Compound, Space group, System, experimental value, Functional, Remark, Result
Zr3SnO8, P-43m, -, -, DFT-HSE06, -, calculated band gap 5.78 eV
Ca2AsI, R-3m, -, -, r2SCAN+rVV10, -, net moment 0.00 μB per atom
Ag2GaBSe4, I-4, -, -, an optimally tuned hybrid with spin-orbit coupling, -, calculated band gap 2.18 eV
beta-niobium subnitride, P-31m, -, "Nb2N (phase not stated): band gap 0 eV (a metal, no gap)", OFR2, -, calculated band gap 0.00 eV
ZnSc2O4, Fd-3m, -, -, Boltzmann equation in the hybrid HSE06, -, "share of the lattice thermal conductivity that is tunnelling between modes at 300 K by the Boltzmann equation in HSE06 3.77 %; ratio of the best direction's lattice thermal conductivity to the worst's at 300 K by the Boltzmann equation in HSE06 1.00; lattice thermal conductivity in its worst direction at 300 K by the Boltzmann equation in HSE06 15.17 W/(m K); mean width of the phonons, as a share of their frequency, in HSE06 at 300 K 1.7 %; mean lattice thermal conductivity at 300 K by the Boltzmann equation in HSE06 15.17 W/(m K)"
PbTi2O6, C2/m, -, -, "G0W0 from r2SCAN, with spin-orbit coupling where it matters, at 300 K", -, density-of-states mass of the electrons by G0W0 0.78 mₑ
MnMoN2, Pbcm, (001) surface, -, DFT-r2SCAN, -, surface energy 1.78 J/m²
tin ditelluride, P-3m1, -, -, Boltzmann equation in r2SCAN+rVV10, relaxed again to a c axis 13% longer than its try's, "share of the lattice thermal conductivity that is tunnelling between modes at 300 K by the Boltzmann equation in r2SCAN 3.00 %; mean width of the phonons, as a share of their frequency, at 300 K by the Boltzmann equation in r2SCAN 3.10 %"